Calculated properties

Formula  System  Theory  Remark  Result
amorphous SiO2 with 4.1 OH/nm²  reaction O-H* + WCl5 → O-WCl4* + HCl at a full inhibitor layer of acetic acid (bound by AcOH + OH* → C2H3O2* + H2O; 3.4 per nm²), A = 1.45 nm², P = 10 Pa  transition-state theory on rev-vdW-DF2//r2SCAN+rVV10  not checked against measurements; one patch of a glass that a learned potential made; the slab has a lower form; with estimated vibrations  log10(r_net / s⁻¹) per site at 250 °C, competing reactions neglected -15.4; log10(r_net / s⁻¹) per site at 400 °C, competing reactions neglected -12.0; log10(r_net / s⁻¹) per site at 550 °C, competing reactions neglected -9.9
a-Si3N4 with 4.3 F/nm² and 4.3 NH/nm²  reaction Hf(NMe2)4 → Hf(NMe2)3* + NMe2* (opening one of the surface's Si-N bonds; Hf(NMe2)4 = tetrakis(dimethylamido)hafnium), A = 1.16 nm², P = 10 Pa  transition-state theory on optB88-vdW//r2SCAN+rVV10  r2SCAN+rVV10 missed its lab check on sticking probabilities; crowded by its periodic images; its edge-sharing tetrahedra may be unusually reactive; one patch of a glass that a learned potential made; the product can fall back, so it assumes a further step that takes 1 s; the saddle may be that of another motion; the slab has a lower form  log10(r_net / s⁻¹) per site at 150 °C, competing reactions neglected 0.9; log10(r_net / s⁻¹) per site at 250 °C, competing reactions neglected -2.5; log10(r_net / s⁻¹) per site at 350 °C, competing reactions neglected -4.8; log10(r_net / s⁻¹) per site at 450 °C, competing reactions neglected -6.5